According to DD-PBE0 on HSE06 geometries, the point defect Nb_Hf in baddeleyite-type HfO2 (charge 0, spin 1/2, about C1 symmetry, nucleus: Hf with 7 O at 2.04 to 2.24 Å, 3.41 Å from the atom with the most spin) (remark: hardly checked against measurements for such a metal; the isotropic part lacks core polarization) has an isotropic hyperfine coupling constant of ¹⁷⁷Hf of 21.1 MHz and an axial part (A∥ − A_iso)/2 of the ¹⁷⁷Hf hyperfine tensor of 0.48 MHz.